Simulation summary

r²SCAN+rVV10 predicts that ZrW2N4 (space group Pnnm) has a shear modulus μ of 184 GPa and an E-modulus of 452 GPa.
r²SCAN predicts that La3NdO6 (space group Ia-3) has an average volume per atom of 18 A^3/atom.
HSE gives Sr7CuIr16O48 (space group P31m) a calculated energy band gap of 0.7 eV.
GGA-PBEsol predicts that the KHf2TiN4(001) surface (space group Pm) has a surface energy of 0.5 J/m².
an optimally tuned hybrid (PBE-based) predicts that Li3ScCl6 (space group P63/mcm) has a calculated difference between the minimum direct gap and the fundamental gap with the optimally tuned hybrid functional of 0.00 eV, a tuned fraction of short-range exact exchange of 46.5 % and a position variance ⟨r²⟩ − ⟨r⟩² of the tuning Wannier function of 1.33 Å².
HSE06, as a correction to r²SCAN+rVV10 gives the NaAgF4(010) surface (space group Cmc21) (remark: the crystal distorts in a learned potential) an ionisation energy calculated with HSE06 of 10.32 eV and an electron affinity χ of the lowest-energy surface calculated with HSE06 of 6.39 eV.
optB86b-vdW gives In5O5(OH)Cl4 (space group P21/m) a heat of formation of -1.5 eV atom⁻¹.
GGA-PBEsol gives KBaScWO6 (space group F-43m) a heat of formation of -2.8 eV atom⁻¹.
a learned potential, on slabs that it relaxed and DFT didn't gives ordered Cs0.5Li0.5Ni6SbO9 (space group C2/m) an area-weighted surface energy of the Wulff shape (MLIP-relaxed slabs, no DFT relaxation) of 0.76 J/m², a relative area of the predominant {hkl} family on the equilibrium crystal shape (ECS), from MLIP-optimized slabs without DFT reoptimization of 56 %, an equilibrium crystal shape (ECS) flatness (slabs relaxed by ML potential, not DFT) of 2.92, an equilibrium crystal shape (ECS) elongation from MLFF-relaxed slabs without DFT relaxation of 1.03 and an ECS sphericity from MLFF-relaxed slabs without DFT relaxation of 0.74.
r²SCAN+rVV10 gives Sr3PtBi2 (space group Pnma) a calculated energy band gap of 0.0 eV.
rev-vdW-DF2 gives SiPSe (space group C2) a calculated minimum vertical gap between the valence and conduction bands of 1.99 eV.
r²SCAN+rVV10 predicts that RbSiF5 (space group P212121) has a heat of formation of -3.4 eV atom⁻¹.